Computed values

formula, space group, system, theory, bulk modulus [GPa]
cubic VCu, "Pm-3m, no. 221", on the lattice of VRu, hybrid DFT (HSE06), 150
Mo3Pt12Al, P4/mmm, -, PET-OMat-S (machine-learned potential), 237
rhombohedral BaCu2Al, "R-3m, no. 166", -, SevenNet-l3i5 (machine-learned potential), 50
Ni3Fe, I4/mmm, on the lattice of Ni3Al, DFT-PBEsol, 191